DFT results

Crystal	Symmetry	System	Functional	Remark	Result	observed
Mg2Zn5O7	R-3m, #166	substitutional Al impurity at the Zn site (site 2 of 3), 6.67% Al substitution	r²SCAN	-	lattice constant a 3.019 Å; c 51.58 Å; average bond length at the dopant site (6 nearest neighbors) 1.952 Å; atomic volume change ΔΩ/Ω_0 0.672 %	-
Fe2PtPdNi4	P4/mmm	-	r²SCAN	-	average DOS within approximately ±0.4 eV of the Fermi level 0.614 states/eV per atom; spin polarization P close to the Fermi level -58.71 %; max. atomic spin moment m_s 3.386 Bohr magnetons	-
Pd10ZnCuBi2	I4/mmm	-	PET-OMat-S (machine-learned potential)	-	heat of formation -0.21 eV per atom	-
(100)-oriented Y5P4S surface	I4/m, #87	t_film = 8.8 Å	GGA-PBEsol	-	average DOS within approximately ±0.2 eV of the Fermi level 0.241 states/eV per atom	-
(100)-oriented BaSe2S surface	P-42_1m, #113	t_film = 7.1 Å	r²SCAN	-	ionisation energy 5.37 eV	-
indium(II) selenide	C2/m, #12	-	HSE06+D3(BJ)	-	theoretical band gap E_g 1.11 eV	InSe (γ, R3m): band gap = 1.25 eV (single crystal, 298 K, PL peak energy, exfoliated multilayer flake about 20 nm thick, photoluminescence)
Sn4PtS10	P-3m1	neutral S vacancy (site 4 of 5), 45-atom cell	r²SCAN+D3(BJ)	-	average outward displacement of the defect's nearest neighbors 0.036 Å; maximum displacement of a host atom from its unrelaxed position 0.699 Å	-
MnCo4Ni4	I4/mmm, #139	-	GGA-PBEsol	-	lattice constant a 7.407 Å; c 3.476 Å; crystallographic density D_x 9.150 g/cm^3; mean nearest-neighbour (NN) spacing 2.413 Å; shortest interatomic distance 2.378 Å	-
Ti3Pd5	P4/mmm, #123	substitutional W impurity at the Pd site (next to 5 Pd and 5 Ti), 1-in-20 replacement	HSE	doubtful: it includes the strain energy of another functional's geometry	substitutional energy 3.61 eV	-
(10-10)-oriented Ti2Al surface	P6_3/mmc, #194	t_film = 15.6 Å	r²SCAN+rVV10	-	vacuum work function 4.02 eV	-
BaSb2B2O7	R32	-	MACE-MPA-0+D3(BJ) (machine-learned potential)	-	volume per atom 13.9 Å³ per atom	-
Hf6PdGa2	P-62m	neutral Ar interstitial, 27-atom cell, from the pure elements	PET-MAD-S 1.6 (machine-learned potential)	-	formation energy E_f 6.64 eV	-
YScIn2N4	I-4m2, #119	-	PET-OMAD-S (machine-learned potential)	-	heat of formation -0.86 eV per atom	-
(110)-oriented Cr3CN surface	Cmcm, #63	t_film = 10.5 Å	GGA-PBEsol	-	surface formation energy 2.95 J/m2	-
MgZn5O6	Pm, #6	neutral Zn monovacancy (site 2 of 5), 24-site supercell, all Δμ = 0 relative to the elemental phases	AM05	doubtful: it includes the strain energy of another functional's geometry	formation energy E_f 5.44 eV	-
CsSnBr3	P4/mbm	-	r²SCAN	-	theoretical band gap E_g 0.81 eV	-